DFT results

[r2SCAN] Rb2CsKAg4Se4 (space group C2/m): lowest optical phonon frequency at Γ (imaginary shown as negative) = 38.37 cm-1
[HSE06+D3(BJ)] MoOCl4 (space group I4): theoretical energy gap = 2.31 eV
[PBEsol] LiInS (space group Cmcm) (remark: without LO-TO splitting): highest optical phonon frequency at Γ = 297 cm-1
[r2SCAN] MgZn2S3 (space group Imm2): lowest optical phonon frequency at Γ (imaginary shown as negative) = 88.15 cm-1, κl,avg (300 K) = 16.69 W/m-K, isotopically pure lattice thermal conductivity κ_pure at room temperature, averaged over x, y and z = 17.25 W/m-K
[PBEsol] Sr2CuSn3 (space group Cm): polycrystalline longitudinal sound velocity = 3.391 km s⁻¹, S-wave velocity of the polycrystalline material = 1.790 km s⁻¹, Debye temperature (elastic) = 199.4 K
[LDA] Ta2NbPt (space group Fm-3m): DOS within ~0.2 eV of EF = 0.982 states/eV per atom, average vF = 3.581 10⁵ m/s, G_VRH = 91.03 GPa, polycrystalline Young's modulus (Hill) = 243.1 GPa, elastic stiffness coefficient c11 = 339.2 GPa, elastic stiffness coefficient c12 = 198.9 GPa
[r2SCAN] CaMgAu2Si (space group I-4m2): electron-phonon resistivity at 300 K = 29.5 μΩ-cm
[HSE06] BaAsF (space group Cmcm), ε_biax = +2% in the (001) plane, all other strains zero: theoretical energy gap = 0.00 eV
[PET-OMat-S (machine-learned potential)] AgSbSe (space group Pmn2_1): lowest optical phonon frequency at Γ (imaginary shown as negative) = 36.31 cm-1
[HSE06] WMo3 (space group Immm), with the lattice vectors of TiMo3: DOS within ~0.2 eV of EF = 0.417 states/eV per atom, average vF = 8.300 10⁵ m/s
[PBE0-1/3] MgAl2SnO6 (space group R3), ε_biax = +1.5% in the (0001) plane, all other strains zero: theoretical energy gap = 6.48 eV
[HSE06] Ti3WPd2 (space group Cmmm), at 3 GPa (remark: without LO-TO splitting): highest optical phonon frequency at Γ = 274 cm-1